According to r²SCAN, Pd5Sn intermetallic (space group C2/m, #12) (biaxial ε_∥ = +3%, (010) plane) has a mean density of states in a window of roughly ±0.2 eV centred on E_F of 0.648 states/eV per atom, an E_strained − E_unstrained of 11.14 meV atom⁻¹ and a mean in-plane stress σ_∥ (positive = tensile) of 3.231 GPa.